First-principles data

bare copper(111), reaction Ti(NMe2)4 → Ti(NMe2)3* + NMe2* (Ti(NMe2)4 = tetrakis(dimethylamido)titanium), surface cell area 0.88 nm², p = 10 Pa; transition-state theory on rev-vdW-DF2//r²SCAN+rVV10 (remark: this method missed its lab check on sticking probabilities; crowded by its periodic images; the product can fall back, so it assumes a further step that takes 1 s); log10 of the net rate per site in s⁻¹, ignoring competing reactions (150 °C): -7.8; log10 of the net rate per site in s⁻¹, ignoring competing reactions (250 °C): -9.6; log10 of the net rate per site in s⁻¹, ignoring competing reactions (350 °C): -10.7; log10 of the net rate per site in s⁻¹, ignoring competing reactions (450 °C): -11.6
bare TiN(100) slab, reaction APTES → C9H22NO3Si* + H* (by C-H scission, with the H going to the surface's N; APTES = (3-aminopropyl)triethoxysilane), surface cell area 1.16 nm², p = 10 Pa; transition-state theory on optB88-vdW//r²SCAN+rVV10 (remark: r2SCAN+rVV10 missed its lab check on sticking probabilities; crowded by its periodic images; the product can fall back, so it assumes a further step that takes 1 s; with estimated vibrations); log10 of the net rate per site in s⁻¹, ignoring competing reactions (150 °C): -9.7; log10 of the net rate per site in s⁻¹, ignoring competing reactions (250 °C): -7.3; log10 of the net rate per site in s⁻¹, ignoring competing reactions (350 °C): -5.8; log10 of the net rate per site in s⁻¹, ignoring competing reactions (450 °C): -4.8
methylated a-SiO₂ (SiOCH model) with 2.8 Si-CH₃ and 1.4 OH per nm², reaction O-H* + SiMe3(NMe2) → O-SiMe3* + HNMe2 (SiMe3(NMe2) = (dimethylamino)trimethylsilane), surface cell area 1.45 nm², p = 10 Pa; transition-state theory on rev-vdW-DF2//r²SCAN+rVV10 (remark: this method missed its lab check on sticking probabilities; one patch of a glass that a learned potential made; the slab may have a lower form); log10 of the net rate per site in s⁻¹, ignoring competing reactions (150 °C): -0.5; log10 of the net rate per site in s⁻¹, ignoring competing reactions (250 °C): -0.8; log10 of the net rate per site in s⁻¹, ignoring competing reactions (350 °C): -1.0; log10 of the net rate per site in s⁻¹, ignoring competing reactions (450 °C): -1.2
amorphous TiO2 with 4.1 OH per nm², reaction O-[C5H13O2Si]* + HfCl4 → O-HfCl3* + [C5H13O2Si]Cl* at a full inhibitor layer of trimethoxy(propyl)silane (bound by Si(nPr)(OMe)3 + H* → SiC5H13O2* + CH4O; 2.0 per nm²), less one molecule per cell,, 1.46 nm² cell, gas at 10 Pa; transition-state theory on optB88-vdW//r²SCAN+rVV10 (remark: not checked against measurements; one patch of a glass that a learned potential made; other bonds change too; the product can fall back, so it assumes a further step that takes 1 s; with estimated vibrations); log10 of the net rate per site in s⁻¹, ignoring competing reactions (150 °C): -13.4; log10 of the net rate per site in s⁻¹, ignoring competing reactions (250 °C): -10.8; log10 of the net rate per site in s⁻¹, ignoring competing reactions (350 °C): -9.1